DFT results

1. model 2 of the a-HfO2/a-SiO2 interface with a nearby oxygen vacancy, 0.6 Å into the amorphous SiO2 from interface 1, total charge 0, reaction: the O vacancy + H2 → 2 H on its cations: RPBE (remark: one path at one site in one model; the bonds that change differ from those named; not checked against measurements) ΔEIS vs. neutral site + H2(g) 0.71 eV, ΔETS vs. neutral site + H2(g) 2.77 eV, energy of the final state with respect to the neutral site plus free H2 0.47 eV